Computed values

Within GGA-PBEsol, tetragonal ordered IrNiCuAl0.5Ga2.5 (I4mm, #107) is found to have a mean atomic volume of 12.9 Å^3/atom. rhombohedral SrCaZrPbO6 (R3, #146) was studied in r²SCAN, where its electron effective mass m* equals 0.58 mₑ. A Cl dopant on a B site in monoclinic WB (C2/c, #15) (substituted fraction x = 1/14) was studied in GGA-PBEsol, where its substitution energy equals 6.51 eV. The (001) surface of Ca4PdIn (C2/c) (11.2 Å film) was studied in HSE, where its mean density of states in a window of roughly ±0.2 eV centred on EF equals 0.469 states/eV per atom. The (100) face of orthorhombic Ag3CuIn (Pnma, #62) (d_slab = 7.0 Å) was studied in r²SCAN, where its electron work function equals 4.10 eV. Within HSE, a neutral Te vacancy (next to 1 Mn and 2 Ti) in a sheet of Ti2MnTe6 (27 atoms/cell) (remark: doubtful) is found to have an electron work function of 4.58 eV. Within GGA-PBEsol, orthorhombic CuInSbS4 (Imma, #74) is found to have a mean density of states in a window of roughly ±0.4 eV centred on EF of 0.293 states/eV per atom. The (110) face of cubic PdNiZnIn (F-43m, #216) (d_slab = 4.3 Å) was studied in GAM, where its specific surface energy equals 1.05 J/m². Within TASK, the (100) face of orthorhombic IrB (Cmcm, #63) (d_slab = 10.1 Å) is found to have a mean density of states in a window of roughly ±0.2 eV centred on EF of 0.232 states/eV per atom. Within r²SCAN, Cr substituting for W in TaWV2C4 (P2/m) (1 in 4) (remark: doubtful) is found to have an a of 5.241 Å, a cell length b of 3.038 Å, a unit-cell parameter c of 5.251 Å, an avg. dopant–NN distance (6 neighbors) of 2.137 Å and a change in average atomic volume of -0.362 %. A neutral Si vacancy (next to 2 Co, 2 Ir and 1 Si) in tetragonal La2Ir3CoSi4 (P-4m2, #115) (30 atoms/cell) was studied in GGA-PBEsol, where its mean density of states in a window of roughly ±0.4 eV centred on EF equals 0.518 states/eV per atom. tetragonal CaAu2In2 (I4/mmm, #139) was studied in PET-OMat-S (machine-learned potential), where its enthalpy of formation equals -0.50 eV atom⁻¹. V substituting for Mo (site 2 of 4) in TiMo7 (P4/mmm) (1 in 28) was studied in PET-MAD-S 1.6 (machine-learned potential), where its substitution energy equals -0.12 eV. The (001) face of monoclinic La3Pt2Si4 (C2/m, #12) (d_slab = 8.3 Å) was studied in HSE, where its calculated Eg equals 0.00 eV. Within r2SCAN+D3(BJ)-ATM, a neutral O interstitial in Ca2Pt7GaP3 (I-4m2) (26-atom cell) is found to have a mean density of states in a window of roughly ±0.4 eV centred on EF of 0.318 states/eV per atom. A thin film exposing the (100) face of Ca2Ir2In (thickness: approx. 10 Å, indexing: ordered cell) was studied in WC, where its calculated Eg equals 0.00 eV. Within r2SCAN-L, trigonal La3BiSe2 (P-3m1, #164) (remark: doubtful: it includes the strain energy of another functional's geometry) is found to have an enthalpy of formation of -1.83 eV atom⁻¹. Te2O3ClF (P1) was studied in r2SCAN+D3(BJ) (remark: doubtful), where its direction-averaged hole mass mh (harmonic mean) equals 3.106 mₑ. Within r²SCAN, the (100) surface of FeNi5Ga2 (I4/mmm) (7.3 Å film) is found to have a specific surface energy of 1.88 J/m². Within GGA-PBEsol, tetragonal Hf5Mn4Ru (P4/mmm, #123) is found to have a polycrystalline shear wave velocity of 2.401 km/s and a Debye temperature (elastic) of 320.8 K. A Nb dopant on a Hf site (next to 3 S and 3 Se) in trigonal ordered HfS0.5Se1.5 (P3m1, #156) (substituted fraction x = 1/8) was studied in r2SCAN+D3(BJ), where its total magnetization of the cell equals 0.998 Bohr magnetons and its maximum spin magnetic moment on a single atom equals 0.663 Bohr magnetons. Within DFT-LDA, an As dopant on a Sb site (13-fold site) in rhombohedral Ti2Fe3Sb2 (R3m, #160) (substituted fraction x = 1/8) (remark: doubtful: it includes the strain energy of another functional's geometry) is found to have a substitution energy of -0.73 eV. A Sb dopant on a Sn site in cubic Nb6IrSn (Pm-3, #200) (substituted fraction x = 1/4) was studied in HSE, where its mean density of states in a window of roughly ±0.4 eV centred on EF equals 0.791 states/eV per atom. ilmenite NiTiO3 was studied in DFT-LDA (remark: not the ground state), where its maximum spin magnetic moment on a single atom equals 1.495 Bohr magnetons. In the lab, it shows an ordered moment of 2.3 μB (for Ni, neutron diffraction). The (001) face of monoclinic AgSn2Bi (P2_1/m, #11) (d_slab = 11.1 Å) was studied in HSE, where its mean density of states in a window of roughly ±0.2 eV centred on EF equals 0.341 states/eV per atom. Within optPBE-vdW, hexagonal Au2Cu3In (P-62m, #189) is found to have a mean density of states in a window of roughly ±0.2 eV centred on EF of 0.347 states/eV per atom. Within HSE, tetragonal Zr4NbC5 (I4/mmm, #139) is found to have a compression modulus of 255 GPa. Within HISS, neutral Sc on the Pt site (next to 12 Pt) in cubic ScPt7 (Fm-3m, #225) (32 atoms/cell) is found to have a mean density of states in a window of roughly ±0.4 eV centred on EF of 0.663 states/eV per atom. trigonal ordered Cs1.5Rb0.5NaAs (P3m1, #156) was studied in HSEsol, where its calculated Eg equals 0.68 eV. Within HSE, the (110) face of cubic ordered RuGe0.5Si0.5 (Fm-3m, #225) (d_slab = 4.2 Å) (remark: doubtful) is found to have a mean density of states in a window of roughly ±0.2 eV centred on EF of 0.454 states/eV per atom. Within GGA-PBEsol, the (10-10) surface of Hf2Zr3N4 (P-3m1) (11.1 Å film) is found to have a specific surface energy of 2.66 J/m². Within sX-LDA, the (11-20) face of trigonal SrPb2Te3 (P-3m1, #164) (d_slab = 4.6 Å) is found to have an EA of 2.94 eV.